{"compound": "BiLa3Ni", "space_group": "Pnma, #62", "method": "r2SCAN+rVV10", "occupation n_5d per La atom": 2.2, "normalized first moment of the occupied La 5d projected density of states about E_F [eV]": -1.81, "occupation n_4f per La atom": 0.2, "normalized first moment of the occupied La 4f projected density of states about E_F [eV]": -1.71, "occupation n_3d per Ni atom": 8.7, "normalized first moment of the occupied Ni 3d projected density of states about E_F [eV]": -2.45}
{"compound": "LaRhBi3", "space_group": "Pbcm", "method": "r2SCAN+rVV10", "occupation n_5d per La atom": 2.2, "occupation n_4f per La atom": 0.2, "normalized first moment of the occupied La 4f projected density of states about E_F [eV]": -1.44, "occupation n_4d per Rh atom": 8.5, "normalized first moment of the occupied Rh 4d projected density of states about E_F [eV]": -2.47, "occupation n_6s per Bi atom": 1.7}
{"compound": "AsCa2Ge3Pt4", "space_group": "P-4m2, #115", "method": "DFT (r2SCAN)", "occupation n_5d per Pt atom": 9.0, "normalized first moment of the occupied Pt 5d projected density of states about E_F [eV]": -3.93, "occupation n_4s per Ge atom": 1.6, "normalized first moment of the occupied Ge 4s projected density of states about E_F [eV]": -9.22, "occupation n_4p per Ge atom": 3.0, "normalized first moment of the occupied Ge 4p projected density of states about E_F [eV]": -3.98}
{"compound": "SiTa", "space_group": "P213, #198", "method": "DFT (r2SCAN)", "occupation n_5d per Ta atom": 4.2, "normalized first moment of the occupied Ta 5d projected density of states about E_F [eV]": -2.58, "occupation n_3p per Si atom": 2.8, "normalized first moment of the occupied Si 3p projected density of states about E_F [eV]": -3.46}
{"compound": "Al2Cu5Fe", "space_group": "P4/mmm, #123", "method": "DFT (r2SCAN)", "occupation n_3d per Fe atom": 6.8, "normalized first moment of the occupied Fe 3d projected density of states about E_F [eV]": -2.58, "occupation n_3d per Cu atom": 9.7, "normalized first moment of the occupied Cu 3d projected density of states about E_F [eV]": -3.51, "occupation n_3p per Al atom": 2.8, "normalized first moment of the occupied Al 3p projected density of states about E_F [eV]": -3.92}
{"compound": "AgO6PuZn2", "space_group": "P1, #1", "method": "r2SCAN+U", "occupation n_5f per Pu atom": 4.8, "VBM-referenced center of mass of the occupied Pu 5f partial DOS [eV]": -2.38, "occupation n_2p per O atom": 4.8, "VBM-referenced center of mass of the occupied O 2p partial DOS [eV]": -3.35}
{"compound": "Li2ThSnBr8", "space_group": "P-1", "method": "r2SCAN+rVV10", "occupation n_6d per Th atom": 2.1, "occupation n_5f per Th atom": 0.6, "VBM-referenced center of mass of the occupied Th 5f partial DOS [eV]": -1.88, "occupation n_5s per Sn atom": 2.0, "VBM-referenced center of mass of the occupied Sn 5s partial DOS [eV]": -4.85, "occupation n_5p per Sn atom": 1.4}
{"compound": "AgCl6OsRb", "space_group": "P1, #1", "method": "r2SCAN+rVV10", "occupation n_3p per Cl atom": 5.4, "VBM-referenced center of mass of the occupied Cl 3p partial DOS [eV]": -3.56}
{"compound": "Co5Ge7", "space_group": "I4mm, #107", "method": "DFT (r2SCAN)", "occupation n_3d per Co atom": 8.0, "normalized first moment of the occupied Co 3d projected density of states about E_F [eV]": -1.88, "occupation n_4s per Ge atom": 1.4, "normalized first moment of the occupied Ge 4s projected density of states about E_F [eV]": -8.97, "occupation n_4p per Ge atom": 2.7, "normalized first moment of the occupied Ge 4p projected density of states about E_F [eV]": -4.18}
{"compound": "KLiYF5 (KLYF)", "space_group": "P21/c, #14", "method": "DFT (r2SCAN)", "occupation n_3p per K atom": 6.0, "VBM-referenced center of mass of the occupied K 3p partial DOS [eV]": -9.12, "occupation n_4d per Y atom": 1.0, "VBM-referenced center of mass of the occupied Y 4d partial DOS [eV]": -1.89, "occupation n_2p per F atom": 5.7, "VBM-referenced center of mass of the occupied F 2p partial DOS [eV]": -1.08}
{"compound": "SeTe2Y6", "space_group": "C2/m, #12", "method": "r2SCAN+rVV10", "occupation n_4p per Se atom": 4.5, "normalized first moment of the occupied Se 4p projected density of states about E_F [eV]": -5.10}
{"compound": "C15H10N2O2S", "space_group": "Cc, #9", "method": "r2SCAN+rVV10", "occupation n_2p per N atom": 3.6, "VBM-referenced center of mass of the occupied N 2p partial DOS [eV]": -4.71, "occupation n_3p per S atom": 3.8, "VBM-referenced center of mass of the occupied S 3p partial DOS [eV]": -3.40}
{"compound": "Ag3Mg6Pd", "space_group": "P21/m, #11", "method": "DFT (r2SCAN)", "occupation n_4d per Pd atom": 9.7, "normalized first moment of the occupied Pd 4d projected density of states about E_F [eV]": -3.13, "occupation n_4d per Ag atom": 9.9, "normalized first moment of the occupied Ag 4d projected density of states about E_F [eV]": -5.39}
{"compound": "Cs2I7RbSn2", "space_group": "I4/mmm, #139", "method": "r2SCAN+rVV10", "occupation n_5p per Cs atom": 6.0, "VBM-referenced center of mass of the occupied Cs 5p partial DOS [eV]": -9.10, "occupation n_4p per Rb atom": 6.0, "VBM-referenced center of mass of the occupied Rb 4p partial DOS [eV]": -12.07, "occupation n_5s per Sn atom": 1.9, "VBM-referenced center of mass of the occupied Sn 5s partial DOS [eV]": -6.26}
{"compound": "CoGa4Ni3Y2", "space_group": "P-4m2, #115", "method": "DFT (r2SCAN)", "occupation n_4d per Y atom": 2.0, "normalized first moment of the occupied Y 4d projected density of states about E_F [eV]": -2.56, "occupation n_3d per Co atom": 7.9, "normalized first moment of the occupied Co 3d projected density of states about E_F [eV]": -1.83, "occupation n_3d per Ni atom": 8.9, "normalized first moment of the occupied Ni 3d projected density of states about E_F [eV]": -1.92}
{"compound": "O4SbY", "space_group": "P21/c, #14", "method": "DFT (r2SCAN)", "occupation n_2p per O atom": 5.0, "VBM-referenced center of mass of the occupied O 2p partial DOS [eV]": -1.95}
{"compound": "Cl4F2K2Ru", "space_group": "C2/m, #12", "method": "DFT (r2SCAN)", "occupation n_3p per K atom": 6.0, "VBM-referenced center of mass of the occupied K 3p partial DOS [eV]": -12.50, "occupation n_4d per Ru atom": 6.0, "VBM-referenced center of mass of the occupied Ru 4d partial DOS [eV]": -3.43, "occupation n_3p per Cl atom": 5.5, "VBM-referenced center of mass of the occupied Cl 3p partial DOS [eV]": -2.53}
{"compound": "SrCuAu11", "space_group": "C2/m", "method": "DFT (r2SCAN)", "occupation n_3d per Cu atom": 9.8, "normalized first moment of the occupied Cu 3d projected density of states about E_F [eV]": -2.46, "occupation n_5d per Au atom": 9.8, "normalized first moment of the occupied Au 5d projected density of states about E_F [eV]": -4.30}
{"compound": "Al4GaRh5", "space_group": "P4/mmm, #123", "method": "DFT (r2SCAN)", "occupation n_4d per Rh atom": 8.5, "normalized first moment of the occupied Rh 4d projected density of states about E_F [eV]": -3.57, "occupation n_4s per Ga atom": 1.0, "normalized first moment of the occupied Ga 4s projected density of states about E_F [eV]": -8.52, "occupation n_4p per Ga atom": 2.1, "normalized first moment of the occupied Ga 4p projected density of states about E_F [eV]": -5.05}
{"compound": "Ba2In3Pd4Sb", "space_group": "P-4m2, #115", "method": "DFT (r2SCAN)", "occupation n_5p per In atom": 2.1, "normalized first moment of the occupied In 5p projected density of states about E_F [eV]": -2.36, "occupation n_5s per Sb atom": 1.6, "normalized first moment of the occupied Sb 5s projected density of states about E_F [eV]": -9.51, "occupation n_5p per Sb atom": 3.6, "normalized first moment of the occupied Sb 5p projected density of states about E_F [eV]": -2.99}
{"compound": "Pd12SnSb3", "space_group": "P4/mmm", "method": "DFT (r2SCAN)", "occupation n_4d per Pd atom": 9.4, "normalized first moment of the occupied Pd 4d projected density of states about E_F [eV]": -3.15, "occupation n_5s per Sn atom": 1.4, "normalized first moment of the occupied Sn 5s projected density of states about E_F [eV]": -8.03, "occupation n_5p per Sn atom": 2.4, "normalized first moment of the occupied Sn 5p projected density of states about E_F [eV]": -4.57}
{"compound": "Cu6Ni2Pd", "space_group": "P-6m2, #187", "method": "DFT (r2SCAN)", "occupation n_3d per Ni atom": 8.9, "normalized first moment of the occupied Ni 3d projected density of states about E_F [eV]": -1.65, "occupation n_4d per Pd atom": 9.3, "normalized first moment of the occupied Pd 4d projected density of states about E_F [eV]": -3.28, "occupation n_3d per Cu atom": 9.8, "normalized first moment of the occupied Cu 3d projected density of states about E_F [eV]": -2.82}
{"compound": "FePd5Au4", "space_group": "P4/mmm", "method": "DFT (r2SCAN)", "occupation n_3d per Fe atom": 6.4, "normalized first moment of the occupied Fe 3d projected density of states about E_F [eV]": -3.88, "occupation n_4d per Pd atom": 9.4, "normalized first moment of the occupied Pd 4d projected density of states about E_F [eV]": -2.43, "occupation n_5d per Au atom": 9.7, "normalized first moment of the occupied Au 5d projected density of states about E_F [eV]": -3.97}
{"compound": "C14H20N2O2S", "space_group": "P-1, #2", "method": "r2SCAN+rVV10", "occupation n_2p per N atom": 3.1, "VBM-referenced center of mass of the occupied N 2p partial DOS [eV]": -4.12, "occupation n_3p per S atom": 1.5, "VBM-referenced center of mass of the occupied S 3p partial DOS [eV]": -6.88}
{"compound": "AlCaPt2", "space_group": "Pmmn, #59", "method": "DFT (r2SCAN)", "occupation n_5d per Pt atom": 9.3, "normalized first moment of the occupied Pt 5d projected density of states about E_F [eV]": -3.26, "occupation n_3p per Al atom": 2.3, "normalized first moment of the occupied Al 3p projected density of states about E_F [eV]": -3.59}
{"compound": "CdHfO6Te", "space_group": "P-31c, #163", "method": "DFT (r2SCAN)", "occupation n_4d per Cd atom": 9.9, "VBM-referenced center of mass of the occupied Cd 4d partial DOS [eV]": -5.87, "occupation n_5d per Hf atom": 1.6, "VBM-referenced center of mass of the occupied Hf 5d partial DOS [eV]": -3.03, "occupation n_5s per Te atom": 0.7, "VBM-referenced center of mass of the occupied Te 5s partial DOS [eV]": -9.05}
{"compound": "CoK2O8Si3", "space_group": "P1, #1", "method": "r2SCAN+U", "occupation n_2p per O atom": 5.2, "VBM-referenced center of mass of the occupied O 2p partial DOS [eV]": -3.94}
{"compound": "C2H9NO6P2", "space_group": "P-1, #2", "method": "r2SCAN+rVV10", "occupation n_2p per O atom": 5.0, "VBM-referenced center of mass of the occupied O 2p partial DOS [eV]": -2.70, "occupation n_2p per N atom": 3.9, "VBM-referenced center of mass of the occupied N 2p partial DOS [eV]": -6.85}
{"compound": "Cs2TeS2", "space_group": "Cmc21", "method": "r2SCAN+rVV10", "occupation n_5p per Cs atom": 6.0, "VBM-referenced center of mass of the occupied Cs 5p partial DOS [eV]": -8.42, "occupation n_5s per Te atom": 1.8, "VBM-referenced center of mass of the occupied Te 5s partial DOS [eV]": -11.21, "occupation n_5p per Te atom": 3.9, "occupation n_3p per S atom": 4.9}
{"compound": "Ca3Pt8Ag", "space_group": "R3m", "method": "DFT (r2SCAN)", "occupation n_5d per Pt atom": 9.1, "normalized first moment of the occupied Pt 5d projected density of states about E_F [eV]": -3.30, "occupation n_4d per Ag atom": 9.9, "normalized first moment of the occupied Ag 4d projected density of states about E_F [eV]": -4.35}
{"compound": "Ag3F7Ge", "space_group": "Cm, #8", "method": "DFT (r2SCAN)", "occupation n_2p per F atom": 5.6, "VBM-referenced center of mass of the occupied F 2p partial DOS [eV]": -4.50}
{"compound": "rock-salt LaSe", "space_group": "Fm-3m", "method": "r2SCAN+rVV10", "occupation n_5d per La atom": 2.1, "occupation n_4f per La atom": 0.2, "normalized first moment of the occupied La 4f projected density of states about E_F [eV]": -2.22, "occupation n_4p per Se atom": 4.4, "normalized first moment of the occupied Se 4p projected density of states about E_F [eV]": -4.47}